Calculated properties

rhombohedral Ge1 K2 Pd3 [#166] by r2SCAN => magnetic moment 0.00 Bohr magnetons per atom
Ta3Fe6GaSn2 [Immm] by r2SCAN => magnetic moment 0.00 Bohr magnetons per atom
monoclinic Ag2 As2 Cs2 Hg1 [#12] by r2SCAN+rVV10 => magnetic moment 0.00 Bohr magnetons per atom
hexagonal Ir1 Mn1 Si1 [#189] by r2SCAN => magnetic moment 1.32 Bohr magnetons per atom
cubic Fe1 Ga1 Rh1 Ti1 [#216] by revTPSS => magnetic moment 0.00 Bohr magnetons per atom
monoclinic La1 Mo2 N6 Y1 [#11] by r2SCAN => magnetic moment 0.00 Bohr magnetons per atom
monoclinic N1 Ni9 [#12] by r2SCAN => magnetic moment 0.00 Bohr magnetons per atom
LaInSe3 [C2/m] by r2SCAN+rVV10 => magnetic moment 0.00 Bohr magnetons per atom
orthorhombic Be1 Ni4 Si3 Sr1 [#63] by r2SCAN => magnetic moment 0.00 Bohr magnetons per atom
Mn3Ga2Ge [Amm2] by r2SCAN (remark: the magnetic order is undecided) => magnetic moment 0.00 Bohr magnetons per atom
trigonal C2 Co3 [#164] by r2SCAN (remark: the magnetic order is undecided) => magnetic moment 0.00 Bohr magnetons per atom
orthorhombic Ge1 O4 W1 [#52] by r2SCANh => magnetic moment 0.00 Bohr magnetons per atom